Calculated properties

| Compound | Symmetry | System | Theory | Result |
|---|---|---|---|---|
| rhombohedral intermetallic PdAu | R3̄m, rhombohedral | (101̄0)-plane biaxial strain: +1.2% | DFT (PBEsol) | volume 16 Å3/atom |
| hexagonal Gd2O3 | P-3m1 | - | DFT (PBE) | maximum spin magnetic moment on a single atom 6.880 μ_B |
| monoclinic Sn₃SiO₈ | C2/m, monoclinic | (001)-plane biaxial strain: +0.5% | PET-OMAD-S (machine-learned potential) | strain energy 0.516 meV per atom; mean in-plane normal stress in the tension-positive convention 1.504 GPa |
| monoclinic gallium niobium oxide GaNbO₄ | P2/m, monoclinic | - | PBE+D3(BJ) | mass density 5.016 g/cm³; average nearest-neighbor distance ⟨d_NN⟩ 1.992 Å; unit-cell edge length a 4.608 Å; unit cell dimension b 3.032 Å; lattice parameter c 5.375 Å; β (conventional cell) 92.74 degrees |
| monoclinic palladium platinum chloride PdPtCl₄ | Pc, monoclinic | - | DFT (PBEsol) | K_0 9 GPa |
| monoclinic cobalt nickel ruthenium silicide CoNi₂RuSi₄ | Pm, monoclinic | at p = 6 GPa | DFT (PBEsol) | volume 12 Å3/atom |
| cubic Ge₂Si | Fm3̄m, cubic | - | RPBE | volume 21 Å3/atom |
| Si5C4Ge | Cm | +0.8% biaxial strain in the (001) plane | DFT (PBEsol) | maximum distance from Ge to its first-shell neighbors 2.301 Å; strain component in the direction normal to (001) -0.506 % |